Simulation summary

Compound; Space group; System; Theory; Computed largest energy gap near the Fermi level [eV]; Computed electronic gap between occupied and empty levels [eV]
Cd5ZnSe4Te2; Cm; neutral V(Se) (site 3 of 4), supercell of 36 atoms; DFT (LDA); 0.853; 0.853
Rb2SiH5F; I4mm; -; DFT (r2SCAN); 3.295; 3.295